DFT results

1. polar Pca2_1 Hf0.5Zr0.5O2(001) slab between the (110) faces of two molybdenum electrodes shorted together, 8 cation planes thick, ordered alloy, bcc Mo strained to fit the film, abrupt single-domain model, polarization counted from cubic fluorite, with Zr in place of all the outermost cations at its top interface, at the top electrode: r2SCAN+rVV10 (remark: this method missed its lab check; includes any change in the interface's bonding) ΔφBn on switching P from pointing toward the electrode to pointing away from it -0.36 eV, effective screening length of the electrodes -0.029 angstrom
2. bare Pt(111), ordered monolayer of the thiol C12H23F3S (R-SH → RS* + ½ H2, R = 12,12,12-trifluorododecyl), 4.28 molecules per nm², 2 per cell: rev-vdW-DF2 no. of gauche bonds in tails 0 per cell, average number of bonds between adsorbate and surface, Nb 2 per molecule, mean molecule–substrate sulfur–platinum bond distance 2.31 angstrom